DFT results

* β-Si3N4(0001) with 6.0 NH2 and 6.0 NH per nm², reaction N-H* + MnCp2 → N-Mn(C5H5)* + CpH (first ligand exchange), 1.50 nm² cell: r2SCAN+rVV10 (remark: not checked against measurements; a bond of the adsorbed molecule has already changed) adsorption energy before reaction (negative if bound) -0.86 eV